Simulation summary

compound, symmetry, functional, remark, result
LiGaCr4Se8, F-43m, r2SCAN with spin–orbit coupling, -, m_orb(Cr) for M ∥ a -0.003 Bohr magnetons
La₃Ga₂Si₃, "Cmcm, No. 63", DFT-r2SCAN, -, atomic volume 23.7 Å³/atom
Hf₄AuC₂Sb, "P-6m2, No. 187", DFT-r2SCAN, -, average volume of hafnium atoms by Bader partitioning 13.2 Å3; average volume of gold atoms by Bader partitioning 26.2 Å3; average volume of carbon atoms by Bader partitioning 14.3 Å3; average volume of antimony atoms by Bader partitioning 26.9 Å3
La₃Ge₂S₈I, "C2/c, No. 15", r2SCAN+rVV10, -, atomic volume 25.1 Å³/atom
CeCdPa2O8, I-4m2, DFT-r2SCAN, -, "Pa 6d electron count per atom (filled states) 1.5; protactinium 6d band centre (filled states only, valence band top at zero) -3.32 eV; Pa 5f electron count per atom (filled states) 1.4; protactinium 5f band centre (filled states only, valence band top at zero) -1.75 eV; O 2p electron count per atom (filled states) 4.7; oxygen 2p band centre (filled states only, valence band top at zero) -2.08 eV"
BaCu₅AuP₂, "P4/mmm, No. 123", DFT-r2SCAN, "metallic, and in good metals electrons carry most of the heat", K/G 2.85; longitudinal sound velocity 3.86 km s⁻¹; v_t 1.89 km s⁻¹; average sound velocity 2.12 km s⁻¹; Debye temperature 247 K; κ_min 0.65 W/mK
La₂RhZn, "P2/m, No. 10", DFT-r2SCAN, -, real part ε_1 of the complex permittivity for 633 nm light 0.95; Im(ε) at 633 nm 21
Na₂VPN₄, "I-4, No. 82", DFT-HSE06, -, calculated direct gap E_g^dir 3.19 eV; calculated E_gap with SO coupling 3.13 eV
Y(SeO4)F, C2/m, DFT-r2SCAN, -, stiffness matrix element C11 122 GPa; stiffness matrix element C12 27.5 GPa; stiffness matrix element C13 53.1 GPa; stiffness matrix element C22 183 GPa; stiffness matrix element C23 33.6 GPa; stiffness matrix element C33 149 GPa
Sr₂Ag₃In₄Al, "P-4m2, No. 115", DFT-r2SCAN, -, unscreened Drude ħω_p 5.25 eV; minimum unscreened ħω_p over polarizations 4.28 eV; energy of the lowest plasmon mode 10.76 eV; plasmonic FOM (−Re ε/Im ε) at 633 nm 0.52; total solar absorptance of an opaque surface 34 %; visible light transmittance of a 10 nm film 35 %
ZrFeRh4Zn2, P4/mmm, DFT-r2SCAN, -, electric field gradient (EFG) V_zz at zirconium nuclei 0.52 ×10²¹ V/m²; Zr-site field-gradient asymmetry parameter 0.00; Zr quadrupolar coupling magnitude 2.23 MHz; highest NQR transition frequency for Zr 0.668 MHz; electric field gradient (EFG) V_zz at iron nuclei -0.08 ×10²¹ V/m²; Fe-site field-gradient asymmetry parameter 0.00
HfPd₆Zn, "P4/mmm, No. 123", DFT-r2SCAN, -, "absorption cross section per particle volume (C_abs/V) for a small sphere immersed in water, 400 to 700 nm 11 μm²/μm³; absorption cross section per particle volume (C_abs/V) for a small sphere immersed in water, 700 to 1350 nm 4.9 μm²/μm³"